Calculations on the gas-phase reaction Fe(Me-amd)3 + H2O → Fe(OH)(Me-amd)2 + HMe-amd (Me-amd: N,N'-dimethylacetamidinato) with ωB97M-V//PBE0-D3(BJ) (remark: not checked against measurements; a ground state's spin is unsure) yield a Gibbs energy of reaction at 298 K and 1 bar of -4 kJ/mol, a Gibbs energy of reaction at 500 K and 1 bar of -17 kJ/mol and a Gibbs energy of reaction at 700 K and 1 bar of -31 kJ/mol.